Calculated properties

When an O atom (bonded to 3 In and 1 Ga; 3.52 Å from the defect) at an O vacancy (charge +2; the missing O was bonded to 3 In and 1 Zn; nearest metals In at 2.1 Å, In at 2.2 Å, Zn at 2.4 Å, In at 2.8 Å and Zn at 3.5 Å) in amorphous In-Ga-Zn-O (In:Ga:Zn = 1:1:2) is calculated with LAK on r2SCAN geometries (remark: such values missed their lab check; a learned potential made the glass; includes a lasting rearrangement of the glass), the ¹⁷O quadrupolar coupling constant C_Q is 1.56 MHz. When an O atom (bonded to 3 In and 1 Ga; 3.07 Å from the defect) at interstitial H (charge -1; as H on metal; nearest metals In at 1.8 Å, Ga at 1.9 Å, Zn at 3.3 Å, In at 3.4 Å and In at 3.4 Å) in amorphous In-Ga-Zn-O (In:Ga:Zn = 2:2:1) is calculated with LAK on r2SCAN geometries (remark: such values missed their lab check; a learned potential made the glass; usually not the lowest form at this charge; includes a lasting rearrangement of the glass), the ¹⁷O quadrupolar coupling constant C_Q is -2.23 MHz. We ran transition-state theory on r2SCAN+rVV10 on the reaction [C2F3O2]* + HfCl4 → Cl* + [C2F3O2]HfCl3* at a full inhibitor layer of CF3COOH (bound by CF3COOH → C2O2F3* + ½ H2; 6.3 per nm²) on bare Ru(0001) slab (1.57 nm² supercell, gas pressure 10 Pa) (remark: not checked against measurements; a higher saddle may lie on the way; from a constrained structure, not a true saddle; with estimated vibrations) and found that its log10 of the net rate per site in s⁻¹ at 150 °C, for this reaction in the absence of competing ones is -17.1, its log10 of the net rate per site in s⁻¹ at 250 °C, for this reaction in the absence of competing ones is -13.9 and its log10 of the net rate per site in s⁻¹ at 350 °C, for this reaction in the absence of competing ones is -11.8. We ran r2SCAN+rVV10 on H-covered diamond(100) at 15.8 H atoms/nm², starting from the clean (2×1) symmetric-dimer surface (1.01 nm² supercell) (remark: from a provisional projection; r2SCAN+rVV10's magnetism here may be an artefact) and found that its mean ICOHP of the intact C–C back bonds before modification, for surface C bonded to 1 H of the added atoms is -12.84 eV and its bond-averaged ICOHP for intact back bonds from surface C with 1 added H to neighboring C, after modification is -10.08 eV. We ran HSE06 on r2SCAN geometries on an In atom (bonded to 5 O; to 6 O without the defect; 2.37 Å from the defect) at an O vacancy (charge +2; the missing O was bonded to 2 In and 2 Zn; nearest metals Zn at 2.2 Å, In at 2.3 Å, In at 2.4 Å, Zn at 2.5 Å and Zn at 3.4 Å) in amorphous InGaZnO4 (remark: such values missed their lab check, which had only other elements; a learned potential made the glass) and found that its ¹¹⁵In NQCC (C_Q) is -173 MHz. When the reaction SnH2* → Sn* + H2(g) (elimination from an adsorbed fragment; the group's H leaves with one of its own H atoms) bridging the two atoms of one dimer (Ge and Ge) on (001)-(2×1) surface of Si with a Ge surface layer one atom thick, clean away from the reaction site (2.36 nm² supercell) is calculated with RPBE//r2SCAN+rVV10 (remark: not checked against measurements; the surface rearranged as it relaxed), the barrier height with respect to the start of the path is 0.78 eV and the reverse barrier from the adsorbed products is 0.97 eV. When the loss of one H atom from adsorbed C2H4 to the Rh(111) surface, leaving CH2CH* and H*, at a CH precoverage of 4.0 per nm² (supercell area of 1.01 nm²) is calculated with harmonic transition-state theory on rev-vdW-DF2 (remark: this method missed its lab check on clean surfaces' barriers), the log10(kf/s⁻¹) at 200 °C is 10.1, the log10(kf/s⁻¹) at 300 °C is 10.5, the log10(kf/s⁻¹) at 400 °C is 10.7 and the log₁₀(k_−1/s⁻¹), reverse step, per site with θ = 1 for each reacting adsorbate, T = 300 °C is 9.0. We ran RPBE//r2SCAN+rVV10 on the etch step (*O)2Si(CH3)2 + HF(g) → (*O)2SiF(CH3) + CH4(g) (HF replacing CH3) on amorphous SiO2 functionalized with Si-CH3 at 4.1 groups per nm² (reacting Si: initial d(Si-O) = 1.64, 1.65 Å, d(Si-C) = 1.84, 1.85 Å, 1.84 Å bond broken, 1.45 nm² supercell) (remark: not checked against measurements; may include the release of crowding strain; one patch of a glass that a learned potential made; one site of one small amorphous model) and found that its E_rxn (non-interacting products minus non-interacting reactants) is -2.57 eV, its E(adsorbed products) − E(separated reactants) is -2.50 eV and its desorption energy of the gas-phase product is -0.07 eV. When an interstitial Rh atom (Rh_i) in 4H-silicon carbide (spin magnetic moments of 2 and 1 μB in charge states +1 and 0, respectively, metastable in charge state +1) is calculated with DD-r2SCAN (remark: such values missed their lab check), the vertical emission energy for radiative capture of an electron by the defect in charge state +1 is 1.78 eV, the vertical defect-to-conduction-band transition energy, initial charge 0 is 3.00 eV, the vertical emission energy for recombination of a valence band hole with the defect in charge state 0 is 0.50 eV and the vertical photoionisation energy for hole release from charge state +1 is 1.73 eV. We ran r2SCAN on HSE06 geometries on a Ni-for-Hf substitution (Ni_Hf) in m-hafnium oxide (charge +2, spin 1, about C1 symmetry, nucleus: O with 3 Hf at 2.06 to 2.12 Å, 4.67 Å from the atom with the most spin) (remark: a lower, rearranged state exists) and found that its e²qQ/h for ¹⁷O is -1.02 MHz and its ∫(ρ↑ − ρ↓) dV over the atom's Voronoi cell is 0.108 electrons. We ran ωB97M-V/SMD//B3LYP-D4 with 12 explicit outer waters on [Zn(C7H6N2)(H2O)5]²⁺ dissolved in water (octahedral, singlet, ligand bound by 1 ring N, protonated at ring N; ligand, in any protonation state: benzimidazole) and found that its net IAO charge on the outer-sphere waters is 0.44 e. We ran PBEsol on O-substituted wurtzite Al0.75Sc0.25N (anion-site fraction 6.25%) with compensating cation vacancies (cation-site fraction 2.08%) ((0001)-oriented film at 0% biaxial strain, single Al35Sc12N45O3 special quasirandom structure, monodomain) (remark: not checked against measurements) and found that its elastic constant C11 is 298 GPa, its elastic constant C12 is 141 GPa, its elastic constant C13 is 119 GPa, its elastic constant C33 is 227 GPa and its elastic constant C44 is 93 GPa.